Computed values

HSE06 predicts that GaOBr [Pca21, orthorhombic] has a calculated least direct gap of 3.30 eV and a calculated band gap with spin-orbit coupling of 3.21 eV.
r2SCAN gives Nb5GaB2 [I4/mcm, tetragonal] a states at the Fermi level per eV per atom of its element (Nb 4d) of 0.63, a states at the Fermi level per eV per atom of its element (Ga 4s) of 0.016, a states at the Fermi level per eV per atom of its element (Ga 4p) of 0.13 and a states at the Fermi level per eV per atom of its element (B 2p) of 0.14.